{"formula": "MgMn2O8", "sg": "P-3m1", "xc": "r2SCAN+rVV10", "minimum Mn–O interatomic distance [Å]": 1.57, "minimum Mg–O interatomic distance [Å]": 2.05}
{"formula": "scheelite-type NaReO₄", "xc": "r2SCAN", "minimum Re–O interatomic distance [Å]": 1.73, "minimum Na–O interatomic distance [Å]": 2.50}
{"formula": "LaGaO₃", "sg": "Imma", "xc": "r2SCAN", "minimum Ga–O interatomic distance [Å]": 1.97, "minimum La–O interatomic distance [Å]": 2.40}
{"formula": "Ho2O2(SO4)", "sg": "C2/c", "xc": "r2SCAN", "minimum S–O interatomic distance [Å]": 1.47, "minimum Ho–O interatomic distance [Å]": 2.22}
{"formula": "Cu₂MgIn₂S₅", "sg": "Cm", "xc": "r2SCAN", "minimum Cu–S interatomic distance [Å]": 2.30, "minimum Mg–S interatomic distance [Å]": 2.41, "minimum In–S interatomic distance [Å]": 2.45}
{"formula": "BiInO₃", "sg": "R3c", "xc": "r2SCAN", "minimum In–O interatomic distance [Å]": 2.12, "minimum Bi–O interatomic distance [Å]": 2.26}
{"formula": "BaInAlF₆", "sg": "P3m1", "xc": "r2SCAN", "minimum Al–F interatomic distance [Å]": 1.81, "minimum In–F interatomic distance [Å]": 2.68, "minimum Ba–F interatomic distance [Å]": 2.77}
{"formula": "KNaThF6", "sg": "P-3", "xc": "r2SCAN", "minimum Na–F interatomic distance [Å]": 2.26, "minimum Th–F interatomic distance [Å]": 2.28, "minimum K–F interatomic distance [Å]": 2.67}
{"formula": "Sr₄FeRuO₈", "sg": "Cmmm", "xc": "r2SCAN+U", "minimum Ru–O interatomic distance [Å]": 1.92, "minimum Fe–O interatomic distance [Å]": 1.99, "minimum Sr–O interatomic distance [Å]": 2.43}
{"formula": "Cu₂HgGeTeSe₃", "sg": "Cm", "xc": "r2SCAN+rVV10", "minimum Cu–Se interatomic distance [Å]": 2.39, "minimum Ge–Se interatomic distance [Å]": 2.41, "minimum Cu–Te interatomic distance [Å]": 2.54, "minimum Hg–Se interatomic distance [Å]": 2.68}
{"formula": "SrMoF₆", "sg": "R-3", "xc": "r2SCAN+U", "minimum Mo–F interatomic distance [Å]": 1.97, "minimum Sr–F interatomic distance [Å]": 2.42}
{"formula": "Sr3Fe2O7", "sg": "I4/mmm", "xc": "r2SCAN", "minimum Fe–O interatomic distance [Å]": 1.91, "minimum Sr–O interatomic distance [Å]": 2.51}
{"formula": "Ag3MnF7", "sg": "Cm", "xc": "r2SCAN+U", "minimum Mn–F interatomic distance [Å]": 1.85, "minimum Ag–F interatomic distance [Å]": 2.10}
{"formula": "Sc₄ZrN₅", "sg": "Immm", "xc": "r2SCAN", "minimum Sc–N interatomic distance [Å]": 2.23, "minimum Zr–N interatomic distance [Å]": 2.25}
{"formula": "CaBiO₃", "sg": "R3", "xc": "r2SCAN", "minimum Bi–O interatomic distance [Å]": 2.11, "minimum Ca–O interatomic distance [Å]": 2.27}
{"formula": "Y₄GeTe₄", "sg": "C2/m", "xc": "r2SCAN+rVV10", "minimum Y–Ge interatomic distance [Å]": 2.92, "minimum Y–Te interatomic distance [Å]": 3.04}
{"formula": "Lu5Ru2O12", "sg": "C2/m", "xc": "r2SCAN", "minimum Ru–O interatomic distance [Å]": 1.94, "minimum Lu–O interatomic distance [Å]": 2.14}
{"formula": "BaCuP₂O₇", "sg": "P-1", "xc": "r2SCAN", "minimum P–O interatomic distance [Å]": 1.49, "minimum Cu–O interatomic distance [Å]": 1.94, "minimum Ba–O interatomic distance [Å]": 2.70}
{"formula": "Na₂C₃O₂", "sg": "C2/c", "xc": "r2SCAN", "first-neighbor distance r(C–C) [Å]": 1.24, "minimum C–O interatomic distance [Å]": 1.26, "minimum Na–O interatomic distance [Å]": 2.33}
{"formula": "Au(AsF₆)₂", "sg": "P-1", "xc": "r2SCAN+rVV10", "minimum As–F interatomic distance [Å]": 1.69, "minimum Au–F interatomic distance [Å]": 2.12}
{"formula": "NaHSO₄·H₂O", "sg": "Cc", "xc": "r2SCAN", "minimum H–O interatomic distance [Å]": 0.97, "minimum S–O interatomic distance [Å]": 1.45, "minimum Na–O interatomic distance [Å]": 2.33}
{"formula": "NaSr₃NbO₆", "sg": "R-3c", "xc": "r2SCAN", "minimum Nb–O interatomic distance [Å]": 2.01, "minimum Na–O interatomic distance [Å]": 2.39, "minimum Sr–O interatomic distance [Å]": 2.53}
{"formula": "Sr₂PdO₃", "sg": "Immm", "xc": "r2SCAN", "minimum Pd–O interatomic distance [Å]": 2.00, "minimum Sr–O interatomic distance [Å]": 2.47}
{"formula": "Na₄CdP₂", "sg": "R-3m", "xc": "r2SCAN+rVV10", "minimum Cd–P interatomic distance [Å]": 2.39, "minimum Na–P interatomic distance [Å]": 2.87}